{"formula": "gas-phase reaction Sn(NMe2)(OH)3 → Sn(OH)3 + NMe2", "xc": "ωB97M-V//PBE0-D3(BJ)", "remark": "not checked against measurements", "BDE at 298 K [kJ mol⁻¹]": 245.3, "ΔrG (298 K, 1 bar) [kJ mol⁻¹]": 189, "ΔrG (500 K, 1 bar) [kJ mol⁻¹]": 151, "ΔrG (700 K, 1 bar) [kJ mol⁻¹]": 115}
{"formula": "restructured β-Ga2O3(010) surface, fluorinated with terminal and bridge-bonded F, onto which 0.7 HF per nm² have been adsorbed", "case": "1.37 nm² cell", "xc": "r2SCAN+rVV10", "remark": "a rebuilt layer, which a real surface needn't reach", "N_broken (back bonds, per cell)": 1}